Simulation summary

1. baddeleyite-type hafnium oxide, aluminum incorporated on the hafnium sublattice neighboring indium incorporated on the hafnium sublattice (AlHf–InHf), charge -1, spin 1/2, about C1 symmetry, nucleus: Hf with 7 O at 2.07 to 2.21 Å, 3.13 Å from the atom with the most spin: HSE06 (remark: this charge is never the stable one; the isotropic part lacks core polarization) isotropic ¹⁷⁷Hf hyperfine coupling a -7.64 MHz, axial ¹⁷⁷Hf hyperfine coupling b (A∥ = a + 2b) -0.32 MHz